DFT results

With DFT-r2SCAN, we obtain for ZnAl4Sb4S in R3m, No. 160 (in the ZnAl4As4S lattice) a directionally averaged hole effective mass (harmonic mean) of 0.280 m₀.

With DFT-r2SCAN, we obtain for TlVF8 in Amm2 (-1% uniaxial strain along [001]) an energy relative to the unstrained structure of 0.161 meV/atom and an axial stress under uniaxial loading (tensile positive) of -0.242 GPa.

With r²SCAN+rVV10, we obtain for tin disulfide in R-3m, No. 166 a calculated direct gap E_g,dir of 1.981 eV. Measurements on SnS2 (CdI2 type, P-3m1) find a smallest direct gap of 2.88 eV (single crystal, forbidden direct transitions, optical absorption).

With DFT-r2SCAN, we obtain for Co3AgCu4 in Cm, No. 8 an electronic DOS in a window of about ±0.2 eV centered on the Fermi energy of 0.507 states/eV per atom, a spin polarisation in the vicinity of the Fermi level of -44.49 % and a maximum atom-resolved spin moment of 1.953 μB.

With DFT-PBEsol, we obtain for In2B2Al3As7 in R3m, No. 160 ((0001) plane strained biaxially by -2%) a V/N of 21.1 Å³ per atom.

Calculations on Ta3Co4Ge2Si2 in Immm, No. 71 (in the Zr3Co4Ge2Si2 lattice) with DFT-PBEsol yield a θ_D from the mean sound velocity of 406.2 K.

Calculations on cubic strontium stannate (+3% biaxial strain in (111), no Poisson relaxation) with LDA (VWN) yield an effective mass of electrons of 0.15 m₀.

With DFT-r2SCAN, we obtain for MnFe4Co4Ni in P4mm, No. 99 (uniaxially strained by -3% along [110]) a calculated band-gap energy of 0.00 eV.

With TASK, we obtain for 9R-BaRuO3 in R-3m an electronic DOS in a window of about ±0.4 eV centered on the Fermi energy of 0.569 states/eV per atom.

Calculations on Pt2PN3 in P21 with PET-MAD-S 1.6 (machine-learned potential) yield a ΔH_f of 0.13 eV/atom.

Calculations on In7AlSb8 in Amm2 (-1% uniaxial strain along [010]) with DFT-PBEsol yield a V/N of 33.8 Å³ per atom.

Calculations on ZrNbGaC in P-3m1, No. 164 (P3m1-ordered, unlike-pair fraction 0%) with DFT-HSE06 yield a calculated band-gap energy of 0.00 eV.